Computed values

Within DFT-PBEsol, Cd1 Mg1 O6 Zn4 [R3] is found to have an electron effective mass of 0.16 m₀.
Nb1 O4 Y1 [P2/c] was studied in DFT-PBE, where its electron effective mass equals 1.98 m₀.
Within DFT-PBEsol, Mg4SnGeSi2N8 [P1] is found to have an electron effective mass of 0.29 m₀.
Within r2SCAN+rVV10, a 2D form of Bi2 Ge1 Te4 [R3̄m] (2-layer slab) is found to have an electron effective mass of 0.10 m₀.
ScInSi2O7 [C2] was studied in DFT (LDA), where its electron effective mass equals 0.55 m₀.
ordered ScAl₀.₅Ga₀.₅O₃ [R3] was studied in DFT (LDA) (remark: doubtful), where its electron effective mass equals 0.65 m₀.
Within DFT-PBE, Mg1 O3 Ti1 [C2/m] (remark: doubtful) is found to have an electron effective mass of 1.61 m₀.
Within DFT (LDA), a sheet of rhombohedral Bi2Se3 [R-3m] (3 layers) is found to have an electron effective mass of 0.09 m₀.
Hf1 O8 Si2 Sn1 [I4̄m2] was studied in LAK, where its electron effective mass equals 0.45 m₀.
Within PBE+D3, Al1 As3 Ga1 In1 [Pm] is found to have an electron effective mass of 0.04 m₀.
Be2 Cd2 Hg1 Te5 [R3m] was studied in DFT (LDA), where its electron effective mass equals 0.07 m₀.
Within PBE+D3, Al5PAs4 [R3m] is found to have an electron effective mass of 0.33 m₀.